We ran harmonic transition-state theory on rev-vdW-DF2 on the reaction HF* + O* → OH* + F* on Rh(211) (remark: this method missed its lab check on barriers; a lower minimum lies just before the saddle) and found that its 200 °C forward rate constant per site at unit coverages, log10(k/s⁻¹) is 12.4, its 300 °C forward rate constant per site at unit coverages, log10(k/s⁻¹) is 12.2 and its 400 °C forward rate constant per site at unit coverages, log10(k/s⁻¹) is 12.0.
We ran harmonic transition-state theory on rev-vdW-DF2 on CH3CHC(ads) → CH2CHC(ads) + H(ads) on Al-terminated θ-phase CuAl2(001) (remark: this method missed its lab check on barriers) and found that its log10 of the forward rate constant in s⁻¹ at 200 °C is 3.4, its log10 of the forward rate constant in s⁻¹ at 300 °C is 5.0, its log10 of the forward rate constant in s⁻¹ at 400 °C is 6.2 and its lg(k_rev/s⁻¹) at 300 °C, site-normalised, unit coverages is 6.1.
We ran harmonic transition-state theory on r²SCAN+rVV10//rev-vdW-DF2 on Ti(NH)* dissociation to TiN* + H* on TiN(100) (N/Ti termination) (remark: the same calculation in rev-vdW-DF2 missed its lab check on barriers; the barrier may be too low, as DFT didn't follow the whole path) and found that its log10 of the forward rate constant in s⁻¹ at 200 °C is 5.0, its log10 of the forward rate constant in s⁻¹ at 300 °C is 6.2, its log10 of the forward rate constant in s⁻¹ at 400 °C is 7.1 and its lg(k_rev/s⁻¹) at 300 °C, site-normalised, unit coverages is 10.2.
We ran harmonic transition-state theory on rev-vdW-DF2 on F atom transfer from adsorbed AlCl2F to the Al-terminated Al3Ti(110) surface, leaving AlCl2* (remark: this method missed its lab check on barriers) and found that its log10 of the forward rate constant in s⁻¹ at 200 °C is 6.9, its log10 of the forward rate constant in s⁻¹ at 300 °C is 8.0, its log10 of the forward rate constant in s⁻¹ at 400 °C is 8.8, its lg(k_rev/s⁻¹) at 300 °C, site-normalised, unit coverages is 11.2 and its log10 of the reactive sticking probability at 300 °C is 0.0.
When Mo(NH2)F5* + H* → Mo(NH2)F4* + HF* on the Mo/N-terminated β-Mo2N(001) surface is calculated with harmonic transition-state theory on RPBE//rev-vdW-DF2, the 200 °C forward rate constant per site at unit coverages, log10(k/s⁻¹) is -3.2, the 300 °C forward rate constant per site at unit coverages, log10(k/s⁻¹) is -0.5, the 400 °C forward rate constant per site at unit coverages, log10(k/s⁻¹) is 1.4 and the lg(k_rev/s⁻¹) at 300 °C, site-normalised, unit coverages is -6.3.
When the dissociation of adsorbed MoO(C6H6) into adsorbed Mo(C6H6) and O on O-precovered Mo(110) (10.7 O atoms per nm²) (A = 1.12 nm²) is calculated with harmonic transition-state theory on RPBE//rev-vdW-DF2 (remark: the layer rearranges into a higher form than its reference, and a lower one may exist; the layer has a lower arrangement that the search missed; the barrier may be far too high, as the path may not begin at the reactant's lowest pose; only an estimate, as no saddle converged; may be too fast, as any rise to the separated fragments isn't counted), the log10 of the forward rate constant in s⁻¹ at 200 °C is -6.1, the log10 of the forward rate constant in s⁻¹ at 300 °C is -2.8 and the log10 of the forward rate constant in s⁻¹ at 400 °C is -0.5.
When the reaction CH3O* → HCHO* + H* on Si-terminated tetragonal MoSi2(112) is calculated with harmonic transition-state theory on optB88-vdW//rev-vdW-DF2 (remark: the same calculation in rev-vdW-DF2 missed its lab check on barriers), the log10 of the forward rate constant in s⁻¹ at 200 °C is -4.7, the log10 of the forward rate constant in s⁻¹ at 300 °C is -1.7, the log10 of the forward rate constant in s⁻¹ at 400 °C is 0.4 and the lg(k_rev/s⁻¹) at 300 °C, site-normalised, unit coverages is 1.5.
We ran harmonic transition-state theory on optB88-vdW//rev-vdW-DF2 on the reaction SiI* → I* + Si* on Ni-terminated δ-Ni2Si(100) (axes b < a < c) (remark: the same calculation in rev-vdW-DF2 missed its lab check on barriers; a bond is so stretched that an adsorbate may be little more than its pieces) and found that its log10 of the forward rate constant in s⁻¹ at 200 °C is 10.3, its log10 of the forward rate constant in s⁻¹ at 300 °C is 10.6 and its log10 of the forward rate constant in s⁻¹ at 400 °C is 10.9.
We ran harmonic transition-state theory on r²SCAN+rVV10//rev-vdW-DF2 on WCl6* dissociation to WCl5* + Cl* at the (110) surface of tungsten (remark: the same calculation in rev-vdW-DF2 missed its lab check on barriers; it probably has a faster way to split) and found that its log10 of the forward rate constant in s⁻¹ at 200 °C is 11.4, its log10 of the forward rate constant in s⁻¹ at 300 °C is 11.7, its log10 of the forward rate constant in s⁻¹ at 400 °C is 11.8, its lg(k_rev/s⁻¹) at 300 °C, site-normalised, unit coverages is -23.5 and its log10 of the reactive sticking probability at 300 °C is 0.0.
We ran harmonic transition-state theory on optB88-vdW//rev-vdW-DF2 on SiH2F_ad → SiHF_ad + H_ad on PtSi (011) (Si-terminated, axes b < a < c) (remark: the same calculation in rev-vdW-DF2 missed its lab check on barriers) and found that its log10 of the forward rate constant in s⁻¹ at 200 °C is 7.0, its log10 of the forward rate constant in s⁻¹ at 300 °C is 7.8, its log10 of the forward rate constant in s⁻¹ at 400 °C is 8.4 and its lg(k_rev/s⁻¹) at 300 °C, site-normalised, unit coverages is 5.8.
We ran harmonic transition-state theory on r²SCAN+rVV10//rev-vdW-DF2 on the reaction Ta(CH3O)2* → Ta(CH3O)* + CH3O* on Si-terminated TaSi2(10-12) (remark: the same calculation in rev-vdW-DF2 missed its lab check on barriers) and found that its log10 of the forward rate constant in s⁻¹ at 200 °C is 11.3, its log10 of the forward rate constant in s⁻¹ at 300 °C is 11.5, its log10 of the forward rate constant in s⁻¹ at 400 °C is 11.7 and its lg(k_rev/s⁻¹) at 300 °C, site-normalised, unit coverages is 9.5.
When Ir(CH2CCH2)(a) → Ir(a) + CH2CCH2(a) on the Si-terminated IrSi(011) slab (bulk axes b < a < c) is calculated with harmonic transition-state theory on RPBE//rev-vdW-DF2 (remark: DFT didn't follow the whole path), the log10 of the forward rate constant in s⁻¹ at 200 °C is 2.1, the log10 of the forward rate constant in s⁻¹ at 300 °C is 4.0, the log10 of the forward rate constant in s⁻¹ at 400 °C is 5.3 and the lg(k_rev/s⁻¹) at 300 °C, site-normalised, unit coverages is 9.8.